Simulation summary

revTPSS predicts that a (112̄0)-oriented surface of BaSrCuO₂Br [R3m, #160] (slab thickness = 8.2 Å) has a conduction band minimum below the vacuum level of 1.21 eV.
PBE gives a film with its surfaces parallel to the (110) planes of GaSb (around 9 angstroms thick, outermost antimony swapped out for phosphorus) a conduction band minimum below the vacuum level of 4.54 eV.
r2SCAN predicts that the (11-20) surface of Sn5C4Ge [R3m] (3.7 Å film) has a conduction band minimum below the vacuum level of 4.16 eV.
PBE gives the (110) surface of NbN [I41md] (5.1 Å film) a conduction band minimum below the vacuum level of 2.84 eV.
revPBE+D3(BJ) predicts that the (010) surface of Cd4SSe3 [Cm] (8.5 Å film) has a conduction band minimum below the vacuum level of 4.00 eV.
PBEsol gives a (110)-oriented surface of ordered Sn₀.₅Si₀.₅O₂ [I4₁/amd, #141] (slab thickness = 7.0 Å) a conduction band minimum below the vacuum level of 6.25 eV.
revPBE predicts that the (11-20) surface of Mg3ZnO4 [P3m1] (4.8 Å film) has a conduction band minimum below the vacuum level of 2.22 eV.
PBE+D3(BJ) gives a nanosheet of BiSbSeTe₂ [R3m, #160] (3 monolayers) (remark: doubtful) a conduction band minimum below the vacuum level of 4.63 eV.